DFT results

Compound	Space group	Case	Method	Remark	Result
monoclinic Ga2O3	-	V_Ga-Zr_Ga complex, on the Ga site with 4 O neighbours at a mean 1.84 Å and the Ga site with 6 O neighbours at a mean 2.00 Å, net spin 1 μB at charge -1 and 0 μB at charge -2, in a metastable form at charge -1 and -2	DD-r2SCAN + one-dimensional multiphonon theory with HSE06 coupling	one charge is never the lowest (negative U); the host also self-traps holes; from an extrapolated curve; other routes probably dominate; such values missed their lab check badly, and real capture can be far faster	direct multiphonon capture cross-section at 300 K (hole capture at charge -2) 5.1e-19 cm²
amorphous In-Ga-Zn oxide (In:Ga:Zn = 2:1:2)	-	O atom (bonded to 1 In, 1 Ga and 1 Zn; to 2 In, 1 Ga and 1 Zn without the defect; 2.66 Å from the defect) at interstitial H (charge +1; as a hydroxyl; nearest metals Zn at 2.4 Å, Zn at 2.5 Å, Zn at 2.5 Å, In at 2.6 Å and In at 3.0 Å)	r2SCAN	not checked against measurements; a learned potential made the glass; includes a lasting rearrangement of the glass; without the cell's charged background, about 0.2 eV higher per unit of positive charge; with the core hole its sign may differ	initial-state O 1s binding-energy shift (relative to its element's mean in the defect-free film) -0.04 eV; initial-state O 1s binding-energy shift (relative to the same atom without the defect) -0.37 eV
Rh(EtCp)(chd) adsorbed on Rh(211) precovered with 7.3 CO per nm²	-	1.78 nm² cell, chd: 1,3-cyclohexadiene	RPBE//rev-vdW-DF2	the same calculation in rev-vdW-DF2 missed its lab check on clean surfaces; an adsorbate's ring lies on the surface, and has nearly left its metal; it binds differently on the clean surface	change in adsorption energy from the clean surface (positive if weaker) 1.41 eV
single rhenium atom on the (110) face of molybdenum	-	unreacted with the surface	RPBE	the same calculation in r2SCAN+rVV10 missed its lab check	binding energy against the free atom (positive if bound) 5.87 eV
hydroxylated (-111) surface of monoclinic HfO2 with 2.3 terminal and 2.3 bridging OH groups per nm²	-	Si atom (bonded to 3 H, and to O of the surface) of intact adsorbed SiH3Cl, coverage 0.76 per nm²	PBEsol ΔSCF on r2SCAN+rVV10 geometries	not checked against measurements; partly dissociated, with a bond stretched by over 18%; at best metastable, as a reacted form is lower	core-level Si 2p3/2 binding-energy shift (relative to Si bonded to 3 H and Cl in gaseous SiH3Cl) -1.87 eV
non-crystalline In–Ga–Zn oxide with [In]:[Ga]:[Zn] = 5:1:3	-	O atom (bonded to 3 In and 1 Zn; 2.70 Å from the defect) at an O vacancy holding one H (charge -1; as H on metal; the missing O was bonded to 3 In and 1 Zn; nearest metals In at 1.6 Å, In at 2.0 Å, Zn at 2.1 Å, In at 2.7 Å and In at 3.4 Å)	r2SCAN	such values missed their lab check; a learned potential made the glass; it may ionize in a larger cell; metals trap two of the electrons, and in HSE06 such forms are almost never as stable as charge +1; the sign means little, as η is near 1	quadrupole coupling C_Q of ¹⁷O 2.59 MHz; field-gradient asymmetry η 0.96
HfF4(-111) surface	-	reaction Hf(acac)2* + F* + Hacac(g) → Hf(acac)3* + HF(g) at a top Hf atom (originally bonded to 6 F), 1.78 nm² cell	ωB97M-V//r2SCAN+rVV10	not checked against measurements; a state may be metastable	reaction energy of the ligand's uptake 0.39 eV
non-crystalline In–Ga–Zn oxide with [In]:[Ga]:[Zn] = 3:2:1	-	O atom (bonded to 2 In and 2 Ga at 2.04 to 2.23 Å), defect-free, quenched sample 7	r2SCAN with semicore states	such values missed their lab check; a learned potential made the glass	quadrupole coupling C_Q of ¹⁷O -2.21 MHz
bimolecular gas-phase abstraction step SiCl3 + MoBr4 → SiBrCl3 + MoBr3	-	-	PW6B95-D3(BJ)//ωB97X-D3(BJ)	the same calculation in ωB97M-V missed its lab check on transition metals' reaction enthalpies	reaction enthalpy at 298 K -90.9 kJ/mol
substitutional C on an O site with added H near the amorphous Al2O3/amorphous InGaZn4O7 interface	-	0.3 Å into the amorphous Al2O3 from interface 1	HISS	one site in one model; the passivant doesn't stay bonded at the defect; a nearby site is lower; a lower state of another sort isn't counted; includes a wider rearrangement of the stack; an unsure charge correction; the same calculation in HSE06 missed its lab check	transition level above valence band of amorphous InGaZn4O7 (+7/+3) 2.43 eV
pre-reactive complex for the protonolysis reaction VCl4 + CH3OH → V(CH3O)Cl3 + HCl in the gas phase	-	doublet	ωB97M-V//ωB97X-D3(BJ)	not checked against measurements	enthalpy at 298 K relative to the separated reactants -47.7 kJ/mol
fluorinated MgO(111), with 13.1 bridging F per nm², after adsorbing 8.7 HF per nm²	-	0.92 nm² cell	r2SCAN+rVV10	a rebuilt layer, which a real surface needn't reach; from a provisional projection	mean F-Mg ICOHP (added F bonded to 4 Mg, with at least one of those over 0.6 Å above it) -1.03 eV; mean F-Mg bond order ICOBI (added F bonded to 4 Mg, with at least one of those over 0.6 Å above it) 0.08
rhombohedral BaTiO3	-	Ru_Ba, in the growth that favours it most, with chemical potentials relative to the elements of 0 eV for Ru and -5.1 eV for Ba	r2SCAN with HSE06 band edges	the defect may not keep this charge in a larger cell; not checked against measurements	formation energy with Fermi level at valence band top (charge -3) 13.74 eV
Pt2Al3	#164	free-standing 0.81 nm diameter [0001] nanowire, 17 atoms per repeat, as Al10Pt7, 300 K, current along the wire	r2SCAN	not checked against measurements	ballistic conductance (Fermi level shifted by -0.2 eV) 3.95 G₀; ballistic conductance (Fermi level shifted by -0.1 eV) 3.09 G₀; ballistic conductance (Fermi level shifted by +0.1 eV) 5.96 G₀; ballistic conductance (Fermi level shifted by +0.2 eV) 6.33 G₀
α-quartz SiO2	P3221	C on O's site next to Hf on Si's site, in its lowest form at each charge	r2SCAN	the pair may not be bound; the supercell may bias an open shell's anisotropy; not checked against measurements	slope of the formation energy with tensile biaxial strain in the (001) plane (charge 0) -133 meV/%; slope of the formation energy with tensile strain under uniaxial stress along [100] (charge 0, minimum over orientations) -104 meV/%; slope of the formation energy with tensile strain under uniaxial stress along [100] (charge 0, maximum over orientations) 23 meV/%
monoclinic ZrO2	P21/c	Nb on Zr's site next to a vacancy of O, charge -1, spin 1, on the O site with 4 Zr at a mean 2.21 Å, about C1 symmetry, nucleus: Zr with 7 O at 2.05 to 2.29 Å, 3.43 Å from the atom with the most spin	HSE06	not checked against measurements	quadrupole coupling eQVzz/h of ⁹¹Zr -20.0 MHz; field-gradient asymmetry η 0.73
GaSb (F-43m) with 6.25% of the Ga atoms replaced by Mg (1.1×10²¹ cm⁻³)	-	periodic array of neutral dopants, at the undoped r2SCAN+rVV10 lattice, no spin-orbit coupling	HSE06 on r2SCAN geometries	this method missed its lab check	theoretical change in the band gap (undoped host with as many holes in jellium) -0.028 eV; rise of the absorption edge (undoped host with as many holes in jellium) 0.669 eV; optical effective mass (undoped host with as many holes in jellium) 0.349 m_e; unscreened plasma energy (undoped host with as many holes in jellium) 2.08 eV
bare Ir(111)	-	ordered monolayer of the thiol C12H23F3S (R-SH → RS* + ½ H2, R = 12,12,12-trifluorododecyl), 3.93 molecules per nm², 1 per cell	rev-vdW-DF2	this kind of calculation missed its lab check; such tilts were far too large	tilt of the tails from the surface normal 46 degrees
SiC	#216	W on Si's site at the Si core of the Lomer edge dislocation, Burgers vector 1/2⟨110⟩, line along ⟨110⟩, glide plane (001), core structure: 5/7 ring, one defect per 12.3 Å of line	HSE06 on r2SCAN geometries	not checked against measurements; the crystal between the cell's cores is strongly sheared	most stable charge state (at the core, Fermi level at mid-gap) 2 e; most stable charge state (in the bulk, Fermi level at mid-gap) 1 e; transition level above the bulk valence band (+2/+1, at the core) 1.13 eV; transition level above the bulk valence band (+1/0, at the core) 1.59 eV; transition level above the bulk valence band (+2/+1, in the bulk) 1.10 eV; transition level above the bulk valence band (+1/0, in the bulk) 1.76 eV
BP (F-43m) with 3.12% of the P atoms replaced by Se (1.3×10²¹ cm⁻³)	-	periodic array of neutral dopants, at the undoped r2SCAN lattice, no spin-orbit coupling	HSE06 on r2SCAN geometries	this method missed its lab check	Fermi level above the valence band edge 2.214 eV; optical effective mass of the electrons 0.428 m_e; unscreened plasma energy 2.08 eV
non-crystalline In–Ga–Zn oxide with [In]:[Ga]:[Zn] = 5:1:6	-	In atom (bonded to 6 O; 3.85 Å from the defect) at interstitial H (charge -1; as H on metal; nearest metals Zn at 1.6 Å, Zn at 1.9 Å, In at 2.0 Å, Zn at 2.2 Å and In at 3.4 Å)	LAK on r2SCAN geometries	such values missed their lab check, which had only other elements; a learned potential made the glass; usually not the lowest form at this charge	quadrupole coupling C_Q of ¹¹⁵In 154 MHz
substitutional C on an O site with added H near the amorphous HfO2/amorphous In3GaZn2O8 interface	-	6.4 Å into the amorphous In3GaZn2O8 from interface 2	HISS	one site in one model; the glass itself may hold the carrier; the passivant doesn't stay bonded at the defect; includes a wider rearrangement of the stack; the same calculation in HSE06 missed its lab check	transition level above valence band of amorphous In3GaZn2O8 (+7/+5) 2.96 eV
HfSiO4	I41/amd	Mn on Hf's site, net spin 3 μB at charge 0 and 4 μB at charge -1	DD-r2SCAN	such values missed their lab check	vertical emission energy if radiative (electron capture at charge 0) 5.46 eV; vertical photoionization energy (electron release from charge -1) 8.11 eV; vertical emission energy if radiative (hole capture at charge -1) 0.48 eV; vertical photoionization energy (hole release from charge 0) 3.12 eV
Nb4N3	#139	Ge_i	optB86b-vdW on r2SCAN geometries	not checked against measurements	solution energy (against bulk Ge) 3.40 eV
InGaZnO4:B (R3m, 11.1% substitution on the In site, [B] = 1.4×10²¹ cm⁻³)	-	crystal with Ga and Zn in separate layers, periodic array of neutral dopants, at the undoped r2SCAN lattice, site symmetry m, no spin-orbit coupling	TASK on r2SCAN geometries	not checked against measurements; another form is close in energy, and other methods may prefer it	band velocity relative to the undoped band's (corrected for the array's band folding, conduction band, at the level that one electron per dopant would reach) 0.95; spectral weight kept by the unfolded band (conduction band, at the level that one electron per dopant would reach) 89 %; share of the band on B (conduction band, at the level that one electron per dopant would reach) 0.6 %; share of the band on the replaced atom before doping (conduction band, at the level that one electron per dopant would reach) 2.8 %
Ge(111) with a monolayer of H (one on each outermost Ge atom)	-	etch step (*Ge)GeF3 → *GeF + GeF2(g) (GeF2 leaving; once the site has reacted with 2 HF), 1.25 nm² cell	transition-state theory on HSE06-D3(BJ)//r2SCAN+rVV10	r2SCAN+rVV10 missed its lab check on barriers	log10 of the rate constant of crossing the barrier in s⁻¹ (25 °C) -6.1; log10 of the rate constant of crossing the barrier in s⁻¹ (250 °C) 2.5; log10 of the rate constant of crossing the barrier in s⁻¹ (600 °C) 7.1
adatom of Zr on free-standing monolayer ZrNCl (β)	-	-	r2SCAN+rVV10	depends on the cell's size; a carrier spreads over the cell; the same atoms are lower as another defect; such values missed their lab check	transition level above valence band (+2/+1) 1.29 eV; transition level below conduction band (+2/+1) 0.90 eV; transition level relative to the vacuum level (+2/+1) -5.66 eV
α-quartz GeO2	P3121	Hf on Ge's site next to Si on Ge's site, charge +1, spin 1/2, about C1 symmetry, nucleus: O with 1 Si at 1.61 Å and 1 Ge at 1.76 Å, 2.57 Å from the atom with the most spin	r2SCAN on HSE06 geometries	HSE06, which gave the structure, may spread the hole too far; in a test radical the isotropic part was over 25% off the all-electron value	isotropic ¹⁷O hyperfine coupling a -4.60 MHz; axial ¹⁷O hyperfine coupling b (A∥ = a + 2b) -8.53 MHz
TiN(111) with a complete NH monolayer at the would-be N positions	-	O atom (bonded to C and Hf; accepting an H bond from N; one of 4 alike) of intact adsorbed Hf(OMe)4, coverage 1.08 per nm²	RPBE ΔSCF on r2SCAN+rVV10 geometries	not checked against measurements; an idealized termination; the hole is probably overscreened in this small cell	core-level O 1s binding-energy shift (relative to O bonded to C and Hf in gaseous Hf(OMe)4, after adding the adsorbate-free surface's work function) -3.80 eV
HfSSe/HfS2 heterobilayer (top/bottom) in AbC/AcB stacking, upper layer Se-Hf-S bottom to top	-	sites lettered from the bottom, anions in capitals, strained to a common lattice	LDA	not checked against measurements	valence band maximum relative to the vacuum above -5.708 eV; conduction band minimum relative to the vacuum above -5.320 eV
the aqueous conversion of [WO2(C4H4O5)(OH)]⁻ (distorted octahedral, singlet, ligand bound by 1 alcohol O and 2 carboxyl O, protonated at carboxyl O) to [WO(C4H3O5)(OH)2]⁻ (octahedral, singlet, ligand bound by 1 alcohol O and 2 carboxyl O)	-	balanced by liquid water; ligand, in any protonation state: L-malate	ωB97M-V/SMD//B3LYP-D4 with no outer waters	not checked against measurements	standard Gibbs energy change at 25 °C 3.8 kJ/mol
O interstitial near SiO2 on polar-face 4H-SiC	-	2.0 Å into the amorphous SiO2 from interface 2, the C face, (000-1), of 4H-SiC against SiO2, bonded to 1 O + 1 Si at charge 0, bonded to 2 Si at charge -2	HSE06	one site in one model; its rebonding leaves an atom further out short of a bond; not converged with the cell's size; its depth differs with its charge; this method missed its lab check	transition level above valence band of 4H-SiC (-1/-2) 2.21 eV; transition level below conduction band of 4H-SiC (-1/-2) 0.93 eV; transition level above valence band of amorphous SiO2 (-1/-2) 4.48 eV; transition level below conduction band of amorphous SiO2 (-1/-2) 2.99 eV